Simulation summary

formula & space group & system & method & remark & result \\
\hline
amorphous In-Ga-O with In:Ga = 1:1 & - & O atom (bonded to 3 Ga; 3.78 Å from the defect) at interstitial H (charge +1; as a hydroxyl; nearest metals Ga at 2.4 Å, Ga at 2.4 Å, In at 2.8 Å, In at 2.9 Å and Ga at 3.0 Å) & LAK on r2SCAN geometries & such values missed their lab check; a learned potential made the glass; includes a lasting rearrangement of the glass & oxygen-17 quadrupolar coupling C_Q 5.04 MHz \\
gaseous AlCl(OH) & - & name: chloro(hydroxo)aluminium & binary-encounter-Bethe (BEB) theory on G0W0 levels//ωB97X-D3(BJ) & not checked against measurements & electron-impact TICS at 10 eV 0.153 Å²; electron-impact TICS at 12 eV 0.397 Å²; electron-impact TICS at 15 eV 1.54 Å²; electron-impact TICS at 20 eV 3.55 Å²; electron-impact TICS at 30 eV 6.13 Å²; electron-impact TICS at 50 eV 8.10 Å² \\
wurtzite-type ZnO(10$\bar{1}$0), clean surface & - & ligand transfer O* + GeF4 → O-GeF3* + F*, which hands F to a top Zn atom (originally bonded to 3 O), simulation cell with a 1.34 nm² cross-section parallel to the surface & r2SCAN+rVV10 & not checked against measurements; a higher saddle may lie on the way; the saddle covers only a later part of the step; the saddle covers only part of the step & E$_{b}$,rev 0.48 eV \\
HZO & Pc & V$_{\mathrm{O}}$–V$_{\mathrm{O}}$, O site with Hf×2, Zr×1 at ⟨d⟩ = 2.11 Å plus O site with Hf×2, Zr×2 at ⟨d⟩ = 2.19 Å, spin moment 1 μB at q = +3, 0 μB at q = +2, metastable configuration for q = +3 & HSE06 hybrid DFT & one charge is never the lowest (negative U); the pair isn't bound at some charges; from an extrapolated curve; such barriers missed their lab check, and real ones can be far lower & classical barrier for electron capture at charge state +3 (configuration-coordinate diagram) 0.38 eV \\